First-principles data

crystal & case & method & remark & initial-state O 1s core-level binding energy shift relative to the O average in the defect-free film [eV] & initial-state O 1s core-level binding energy shift relative to the same atom in the defect-free structure [eV] \\
\hline
amorphous phase of In-Ga-Zn-O with 10:1:1 cation stoichiometry & O atom (bonded to 3 In and 1 Zn; 2.64 Å from the defect) at an O vacancy with one H 2.5 Å away (charge -1; as H on metal; the missing O was bonded to 2 In and 1 Ga; the metals nearest to the vacant site are In at 1.4 Å, Ga at 1.6 Å, In at 2.2 Å, In at 3.2 Å and In at 3.5 Å) & r²SCAN & not checked against measurements; a learned potential made the glass; metals trap two of the electrons, and in HSE06 such forms are almost never as stable as charge +1; without the cell's charged background, about 0.2 eV higher per unit of positive charge; with the core hole its sign may differ & 0.37 & -0.13 \\
non-crystalline In-Zn oxide of metal composition In:Zn = 5:1 & O atom (bonded to 2 In and 1 Zn; 2.84 Å from the defect) at interstitial H (charge +1; as a hydroxyl; nearest metals In at 2.6 Å, In at 2.6 Å, In at 2.6 Å, In at 2.8 Å and In at 3.4 Å) & r²SCAN & not checked against measurements; a learned potential made the glass; without the cell's charged background, about 0.2 eV higher per unit of positive charge; with the core hole its sign may differ & -0.31 & 0.38 \\
amorphous phase of In-Ga-Zn-O with 4:2:3 cation stoichiometry & O atom (bonded to 1 In, 1 Ga and 2 Zn; 3.21 Å from the defect) at an O vacancy with one H 2.2 Å away (charge -1; as H on metal; the missing O was bonded to 2 In and 2 Ga; the metals nearest to the vacant site are In at 1.5 Å, Zn at 1.7 Å, In at 2.3 Å, Ga at 2.8 Å and Ga at 3.7 Å) & r²SCAN & not checked against measurements; a learned potential made the glass; metals trap two of the electrons, and in HSE06 such forms are almost never as stable as charge +1; without the cell's charged background, about 0.2 eV higher per unit of positive charge; with the core hole its sign may differ & 0.64 & 0.18 \\
amorphous phase of In-Ga-Zn-O with 1:3:2 cation stoichiometry & O atom (bonded to 1 In, 1 Ga and 1 Zn; 2.62 Å from the defect) at an O vacancy (charge +2; the missing O was bonded to 1 In, 1 Ga and 2 Zn; nearest metals Ga at 1.9 Å, Zn at 2.3 Å, Zn at 2.3 Å, In at 2.8 Å and Zn at 3.4 Å) & r²SCAN & not checked against measurements; a learned potential made the glass; without the cell's charged background, about 0.2 eV higher per unit of positive charge; with the core hole its sign may differ & -0.16 & 0.29 \\
amorphous phase of In-Ga-Zn-O with 1:2:1 cation stoichiometry & O atom (neighbours Ga at 1.85 Å (which has 4 O), Ga at 1.87 Å (4 O), Zn at 1.92 Å (3 O); 2.66 Å from the defect) at an O vacancy holding one H (charge +1; as H on metal; the missing O was bonded to 2 In, 1 Ga and 1 Zn; nearest metals Zn at 2.0 Å, In at 2.2 Å, In at 2.3 Å, Ga at 2.5 Å and In at 3.3 Å) & r²SCAN & not checked against measurements; a learned potential made the glass; without the cell's charged background, about 0.2 eV higher per unit of positive charge; with the core hole its sign may differ & 0.29 & 0.41 \\
amorphous phase of In-Ga-Zn-O with 2:3:1 cation stoichiometry & O atom (bonded to 1 In and 2 Ga; 3.02 Å from the defect) at an O vacancy holding two H (charge +2; as one H on metal and a hydroxyl; the missing O was bonded to 1 In and 2 Ga; nearest metals Ga at 1.8 Å, In at 2.2 Å, Ga at 2.5 Å, Ga at 3.4 Å and Ga at 3.8 Å) & r²SCAN & not checked against measurements; a learned potential made the glass; without the cell's charged background, about 0.2 eV higher per unit of positive charge; with the core hole its sign may differ & 0.43 & 0.06 \\
amorphous phase of In-Ga-Zn-O with 2:1:3 cation stoichiometry & O atom (bonded to 1 In, 1 Ga and 2 Zn; 3.02 Å from the defect) at an O vacancy holding one H (charge -1; as H on metal; the missing O was bonded to 1 In and 3 Zn; nearest metals Zn at 2.0 Å, Zn at 2.2 Å, In at 2.2 Å, Zn at 2.4 Å and Zn at 3.2 Å) & r²SCAN & not checked against measurements; a learned potential made the glass; it may ionize in a larger cell; metals trap two of the electrons, and in HSE06 such forms are almost never as stable as charge +1; without the cell's charged background, about 0.2 eV higher per unit of positive charge; with the core hole its sign may differ & 0.53 & 0.09 \\
non-crystalline In-Ga oxide of metal composition In:Ga = 1:2 & O atom (bonded to 3 Ga; 2.41 Å from the defect) at an O vacancy holding two H (charge 0; as two H on metals; the missing O was bonded to 3 Ga; nearest metals Ga at 1.9 Å, Ga at 2.3 Å, Ga at 2.4 Å, Ga at 2.9 Å and Ga at 3.0 Å) & r²SCAN & not checked against measurements; a learned potential made the glass; with the core hole its sign may differ & 0.04 & -0.19 \\
non-crystalline In-Zn oxide of metal composition In:Zn = 1:5 & O atom (of a hydroxyl; neighbours Zn at 1.98 Å (which has 3 O), Zn at 2.02 Å (4 O), Zn at 2.34 Å (6 O); H at 1.002 Å; 1.0 Å from the defect) at interstitial H (charge -1; as a hydroxyl; nearest metals Zn at 2.4 Å, Zn at 2.5 Å, Zn at 2.7 Å, Zn at 2.8 Å and Zn at 2.8 Å) & r²SCAN & not checked against measurements; a learned potential made the glass; it may ionize in a larger cell; metals trap two of the electrons, and in HSE06 such forms are almost never as stable as charge +1; without the cell's charged background, about 0.2 eV higher per unit of positive charge; with the core hole its sign may differ & -0.07 & -0.20 \\
non-crystalline In-Ga oxide of metal composition In:Ga = 1:1 & O atom (bonded to 1 In and 2 Ga; 3.18 Å from the defect) at an O vacancy holding one H (charge -1; as H on metal; the missing O was bonded to 1 In and 3 Ga; nearest metals In at 1.5 Å, Ga at 1.7 Å, Ga at 2.1 Å, Ga at 2.7 Å and Ga at 3.0 Å) & r²SCAN & not checked against measurements; a learned potential made the glass; metals trap two of the electrons, and in HSE06 such forms are almost never as stable as charge +1; includes a lasting rearrangement of the glass; without the cell's charged background, about 0.2 eV higher per unit of positive charge; with the core hole its sign may differ & -0.13 & -0.34 \\
amorphous phase of In-Ga-Zn-O with 5:1:6 cation stoichiometry & O atom (bonded to 1 In and 3 Zn; 3.49 Å from the defect) at an O vacancy holding one H (charge +1; as H on metal; the missing O was bonded to 3 In and 1 Zn; nearest metals Zn at 2.0 Å, In at 2.3 Å, In at 2.4 Å, In at 2.8 Å and In at 2.8 Å) & r²SCAN & not checked against measurements; a learned potential made the glass; without the cell's charged background, about 0.2 eV higher per unit of positive charge; with the core hole its sign may differ & -0.14 & -0.06 \\
amorphous InGaZnO4 of low density (5.53 g/cm³) & O atom (neighbours Ga at 1.78 Å (which has 4 O), Ga at 1.79 Å (4 O); 2.94 Å from the defect) at interstitial H (charge -1; as H on metal; nearest metals Ga at 1.5 Å, Ga at 2.7 Å, Ga at 2.8 Å, Ga at 3.2 Å and Zn at 3.3 Å) & r²SCAN & not checked against measurements; a learned potential made the glass; usually not the lowest form at this charge; includes a lasting rearrangement of the glass; without the cell's charged background, about 0.2 eV higher per unit of positive charge; with the core hole its sign may differ & -1.06 & -1.41 \\
amorphous phase of In-Ga-Zn-O with 1:4:1 cation stoichiometry & O atom (bonded to 2 Ga and 1 Zn; 3.91 Å from the defect) at interstitial H (charge -1; as H on metal; nearest metals Ga at 1.6 Å, Zn at 1.8 Å, Ga at 2.8 Å, Ga at 2.9 Å and Ga at 3.0 Å) & r²SCAN & not checked against measurements; a learned potential made the glass; usually not the lowest form at this charge; without the cell's charged background, about 0.2 eV higher per unit of positive charge; with the core hole its sign may differ & 0.65 & -0.14 \\
non-crystalline Ga-Zn oxide of metal composition Ga:Zn = 1:5 & O atom (bonded to 1 Ga and 2 Zn; to 1 Ga and 3 Zn without the defect; 3.49 Å from the defect) at interstitial H (charge -1; as a hydroxyl; nearest metals Ga at 2.4 Å, Zn at 2.6 Å, Zn at 2.7 Å, Zn at 2.8 Å and Zn at 2.8 Å) & r²SCAN & not checked against measurements; a learned potential made the glass; metals trap two of the electrons, and in HSE06 such forms are almost never as stable as charge +1; includes a lasting rearrangement of the glass; without the cell's charged background, about 0.2 eV higher per unit of positive charge; with the core hole its sign may differ & -0.27 & -0.49 \\
amorphous Ga2O3 & O atom (bonded to 3 Ga; 3.84 Å from the defect) at interstitial H (charge -1; as H on metal; nearest metals Ga at 1.5 Å, Ga at 2.6 Å, Ga at 2.6 Å, Ga at 2.7 Å and Ga at 3.4 Å) & r²SCAN & not checked against measurements; a learned potential made the glass; usually not the lowest form at this charge; without the cell's charged background, about 0.2 eV higher per unit of positive charge; with the core hole its sign may differ & 0.33 & 0.01 \\
non-crystalline In-Ga oxide of metal composition In:Ga = 2:1 & O atom (bonded to 2 In and 1 Ga; 3.06 Å from the defect) at interstitial H (charge -1; as H on metal; nearest metals Ga at 1.6 Å, In at 2.3 Å, In at 2.9 Å, In at 3.5 Å and In at 3.6 Å) & r²SCAN & not checked against measurements; a learned potential made the glass; usually not the lowest form at this charge; includes a lasting rearrangement of the glass; without the cell's charged background, about 0.2 eV higher per unit of positive charge; with the core hole its sign may differ & -0.38 & 0.15 \\
non-crystalline Ga-Zn oxide of metal composition Ga:Zn = 5:1 & O atom (bonded to 3 Ga; 3.36 Å from the defect) at interstitial H (charge -1; as a hydroxyl; nearest metals Ga at 2.4 Å, Ga at 2.5 Å, Ga at 2.8 Å, Ga at 3.0 Å and Ga at 3.2 Å) & r²SCAN & not checked against measurements; a learned potential made the glass; metals trap two of the electrons; includes a lasting rearrangement of the glass; without the cell's charged background, about 0.2 eV higher per unit of positive charge; with the core hole its sign may differ & -0.11 & -0.44 \\
amorphous In-Ga-Zn oxide (In:Ga:Zn = 3:1:1) & O atom (bonded to 4 In; 3.22 Å from the defect) at an O vacancy holding two H (charge +2; as one H on metal and a hydroxyl; the missing O was bonded to 1 In and 2 Ga; nearest metals Ga at 1.9 Å, Ga at 2.2 Å, In at 2.8 Å, In at 3.4 Å and In at 3.5 Å) & r²SCAN & not checked against measurements; a learned potential made the glass; without the cell's charged background, about 0.2 eV higher per unit of positive charge; with the core hole its sign may differ & 0.42 & 0.30 \\
non-crystalline Ga-Zn oxide of metal composition Ga:Zn = 1:2 & O atom (bonded to 4 Zn; 3.32 Å from the defect) at an O vacancy with one H 2.8 Å away (charge -1; as H on metal; the missing O was bonded to 3 Ga; the metals nearest to the vacant site are Ga at 1.5 Å, Ga at 1.6 Å, Ga at 2.5 Å, Zn at 3.3 Å and Zn at 3.7 Å) & r²SCAN & not checked against measurements; a learned potential made the glass; metals trap two of the electrons, and in HSE06 such forms are almost never as stable as charge +1; without the cell's charged background, about 0.2 eV higher per unit of positive charge; with the core hole its sign may differ & -0.18 & -0.23 \\
amorphous In-Ga-Zn oxide (In:Ga:Zn = 1:1:4) & O atom (bonded to 4 Zn; 2.57 Å from the defect) at an O vacancy holding one H (charge -1; as H on metal; the missing O was bonded to 1 Ga and 2 Zn; nearest metals Zn at 1.4 Å, Ga at 1.8 Å, Zn at 2.0 Å, Zn at 3.4 Å and In at 3.6 Å) & r²SCAN & not checked against measurements; a learned potential made the glass; it may ionize in a larger cell; metals trap two of the electrons, and in HSE06 such forms are almost never as stable as charge +1; without the cell's charged background, about 0.2 eV higher per unit of positive charge; with the core hole its sign may differ & -0.18 & -0.19 \\
amorphous In-Ga-Zn oxide (In:Ga:Zn = 2:1:1) & O atom (bonded to 2 In and 1 Ga; 3.47 Å from the defect) at an O vacancy holding two H (charge 0; as two H on metals; the missing O was bonded to 3 In; nearest metals In at 1.9 Å, In at 2.1 Å, In at 2.3 Å, In at 3.1 Å and Ga at 3.4 Å) & r²SCAN & not checked against measurements; a learned potential made the glass; with the core hole its sign may differ & -0.16 & 0.04 \\
amorphous In2O3 & O atom (bonded to 4 In; 3.50 Å from the defect) at interstitial H (charge +1; as a hydroxyl; nearest metals In at 2.4 Å, In at 2.7 Å, In at 2.7 Å, In at 2.8 Å and In at 2.8 Å) & r²SCAN & not checked against measurements; a learned potential made the glass; without the cell's charged background, about 0.2 eV higher per unit of positive charge; with the core hole its sign may differ & 0.50 & 0.05 \\
non-crystalline In-Zn oxide of metal composition In:Zn = 1:1 & O atom (bonded to 2 In and 2 Zn; 3.51 Å from the defect) at an O vacancy (charge 0; the missing O was bonded to 4 In; nearest metals In at 1.4 Å, In at 2.0 Å, In at 2.4 Å, In at 2.5 Å and Zn at 3.3 Å) & r²SCAN & not checked against measurements; a learned potential made the glass; with the core hole its sign may differ & 0.29 & 0.01 \\
non-crystalline In-Ga oxide of metal composition In:Ga = 1:5 & O atom (bonded to 3 Ga; 3.47 Å from the defect) at interstitial H (charge -1; as a hydroxyl; nearest metals Ga at 2.4 Å, Ga at 2.7 Å, In at 2.7 Å, Ga at 2.8 Å and In at 3.2 Å) & r²SCAN & not checked against measurements; a learned potential made the glass; it may ionize in a larger cell; metals trap two of the electrons, and in HSE06 such forms are almost never as stable as charge +1; without the cell's charged background, about 0.2 eV higher per unit of positive charge; with the core hole its sign may differ & 0.26 & 0.01 \\
amorphous Ga-Zn oxide (Ga:Zn = 2:1) & O atom (bonded to 2 Ga and 1 Zn; 3.57 Å from the defect) at an O vacancy holding one H (charge -1; as H on metal; the missing O was bonded to 2 Ga and 1 Zn; nearest metals Ga at 1.4 Å, Zn at 1.8 Å, Ga at 2.2 Å, Ga at 3.1 Å and Ga at 3.2 Å) & r²SCAN & not checked against measurements; a learned potential made the glass; metals trap two of the electrons; without the cell's charged background, about 0.2 eV higher per unit of positive charge; with the core hole its sign may differ & -0.25 & 0.07 \\
amorphous In-Ga oxide (In:Ga = 3:1) & O atom (bonded to 2 In and 1 Ga; 2.84 Å from the defect) at an O vacancy holding one H (charge +1; as H on metal; the missing O was bonded to 2 In and 2 Ga; nearest metals Ga at 1.9 Å, In at 2.3 Å, Ga at 2.4 Å, In at 2.5 Å and Ga at 3.4 Å) & r²SCAN & not checked against measurements; a learned potential made the glass; the structure isn't a minimum in HSE06; includes a lasting rearrangement of the glass; without the cell's charged background, about 0.2 eV higher per unit of positive charge; with the core hole its sign may differ & 0.00 & 0.10 \\
non-crystalline In-Zn oxide of metal composition In:Zn = 2:1 & O atom (bonded to 3 In and 1 Zn; 2.76 Å from the defect) at an O vacancy (charge +2; the missing O was bonded to 2 In and 2 Zn; nearest metals Zn at 2.1 Å, In at 2.4 Å, Zn at 2.5 Å, In at 2.7 Å and In at 3.2 Å) & r²SCAN & not checked against measurements; a learned potential made the glass; without the cell's charged background, about 0.2 eV higher per unit of positive charge; with the core hole its sign may differ & 0.41 & 0.26 \\
amorphous In-Zn oxide (In:Zn = 1:2) & O atom (bonded to 2 In and 2 Zn; 3.27 Å from the defect) at interstitial H (charge -1; as H on metal; nearest metals Zn at 1.8 Å, In at 2.0 Å, In at 2.1 Å, Zn at 2.9 Å and Zn at 2.9 Å) & r²SCAN & not checked against measurements; a learned potential made the glass; usually not the lowest form at this charge; includes a lasting rearrangement of the glass; without the cell's charged background, about 0.2 eV higher per unit of positive charge; with the core hole its sign may differ & 0.21 & -0.22 \\
amorphous phase of In-Ga-Zn-O with 1:1:2 cation stoichiometry & O atom (neighbours Ga at 1.88 Å (which has 4 O), Zn at 1.99 Å (4 O), Zn at 2.01 Å (4 O), Zn at 2.02 Å (4 O); 2.99 Å from the defect) at an O vacancy holding one H (charge +1; as H on metal; the missing O was bonded to 2 Ga and 1 Zn; nearest metals Ga at 1.8 Å, Zn at 2.2 Å, Ga at 2.9 Å, Zn at 3.1 Å and Zn at 3.2 Å) & r²SCAN & not checked against measurements; a learned potential made the glass; includes a lasting rearrangement of the glass; without the cell's charged background, about 0.2 eV higher per unit of positive charge; with the core hole its sign may differ & 1.00 & 0.43 \\
amorphous phase of In-Ga-Zn-O with 3:2:1 cation stoichiometry & O atom (neighbours Ga at 1.81 Å (which has 4 O), Zn at 1.94 Å (3 O), In at 2.09 Å (5 O); 2.86 Å from the defect) at an O vacancy (charge 0; the missing O was bonded to 1 Ga and 3 Zn; nearest metals Zn at 1.6 Å, Ga at 1.7 Å, Zn at 2.3 Å, Zn at 2.5 Å and In at 3.2 Å) & r²SCAN & not checked against measurements; a learned potential made the glass; with the core hole its sign may differ & 0.05 & 0.36 \\
amorphous phase of In-Ga-Zn-O with 2:1:2 cation stoichiometry & O atom (bonded to 1 In, 1 Ga and 1 Zn; 3.33 Å from the defect) at interstitial H (charge -1; as H on metal; nearest metals Zn at 1.6 Å, Ga at 1.8 Å, In at 2.8 Å, In at 3.1 Å and In at 3.3 Å) & r²SCAN & not checked against measurements; a learned potential made the glass; usually not the lowest form at this charge; without the cell's charged background, about 0.2 eV higher per unit of positive charge; with the core hole its sign may differ & 0.18 & 0.10 \\
amorphous In-Ga-Zn oxide (In:Ga:Zn = 4:1:1) & O atom (bonded to 1 In, 2 Ga and 1 Zn; 3.85 Å from the defect) at interstitial H (charge -1; as a hydroxyl; nearest metals Zn at 2.4 Å, In at 2.6 Å, In at 2.7 Å, In at 3.0 Å and In at 3.3 Å) & r²SCAN & not checked against measurements; a learned potential made the glass; metals trap two of the electrons, and in HSE06 such forms are almost never as stable as charge +1; includes a lasting rearrangement of the glass; without the cell's charged background, about 0.2 eV higher per unit of positive charge; with the core hole its sign may differ & 0.33 & 0.09 \\